DFT results

Crystal & Space group & System & Functional & Remark & Result & measured \\
\hline
BiTi & P2_13, #198 & on the lattice of ZrBi & HSE12 & - & Hill-averaged Poisson ratio 0.408; vL (polycrystal) 2.662 km/s; vt (polycrystal) 1.051 km/s; elastic Debye temperature θD 122.8 K & - \\
A15 IrNb3 & - & -2.4% biaxial strain in the (111) plane & LDA & - & D(E) averaged from about 0.2 eV below to about 0.2 eV above EF 0.707 states/eV per atom & - \\
C18H8N4O2 & C2/m, #12 & - & LDA & - & hole effective mass (harmonic mean over directions) 1.629 mₑ & - \\
Hf4Se3Te & C2, #5 & +1.6% biaxial strain in the (010) plane, other dimensions held & PET-OMAD-S (machine-learned potential) & - & strain energy 9.650 meV per atom; mean in-plane normal stress in the tension-positive convention 4.663 GPa & - \\
As4Se5 & P2_1/m, #11 & - & PET-OMat-S+D3(BJ) (machine-learned potential) & - & lowest q = 0 optical phonon frequency ν_opt (minus sign if imaginary) 20.31 cm⁻¹ & - \\
CoGa6La & P4/mmm, #123 & - & PET-OMat-S (machine-learned potential) & - & cell volume per atom 19 Å³/atom & - \\
Br5ClRb2Zr & I4mm, #107 & - & r²SCAN & doubtful & hole effective mass (harmonic mean over directions) 1.167 mₑ & - \\
CdHg4Se5 & I-4, #82 & - & LDA & - & lowest q = 0 optical phonon frequency ν_opt (minus sign if imaginary) 29.60 cm⁻¹ & - \\
LaPt4CuGa2 & C2/m & - & PBEsol & doubtful: it relaxed to a cell whose proportions differ from the given one's by over 8% & formation enthalpy -0.7 eV atom⁻¹ & - \\
In3La4 & R-3, #148 & - & HSE06 & - & formation enthalpy -0.5 eV atom⁻¹ & - \\
CdHgS2 & Pna2_1, #33 & -1.5% biaxial strain in the (001) plane & HSE06 & - & a-axis lattice constant 7.132 angstrom; unit-cell parameter b 8.228 angstrom; cell parameter along the c axis 6.898 angstrom; density ρ 6.188 g/cc; average nearest-neighbor distance 2.536 angstrom; d_min(Hg–first shell) 2.550 angstrom & - \\
Zr4PbSiN2 & P2/m & on the lattice of Ti4PbSiN2 & PET-OMAD-S (machine-learned potential) & - & polycrystalline shear modulus in the Voigt-Reuss-Hill approximation 85.00 GPa; VRH-averaged elastic modulus E 233.9 GPa; Hill-averaged Poisson ratio 0.376; vL (polycrystal) 6.657 km/s; vt (polycrystal) 2.970 km/s; elastic Debye temperature θD 418.7 K & - \\
beta-bismuth iron oxide & Pnma, #62 & at 6 GPa & r²SCAN & not the ground state & max. atomic spin moment ms 4.137 μ_B & BiFeO3 (R3c) at ambient pressure: ordered moment 3.75 μB (for Fe) \\
CdO2Sr2Te2Zn & P3m1, #156 & - & MACE-MPA-0 (machine-learned potential) & - & cell volume per atom 25 Å³/atom & - \\
AsB5P2Sb2 & Imm2, #44 & - & PBEsol & - & bulk modulus 134 GPa & - \\
CaMgAg3AuIn2 & R-3m & - & rMS-RPBEl & doubtful: it includes the strain energy of another functional's geometry & formation enthalpy -0.3 eV atom⁻¹ & - \\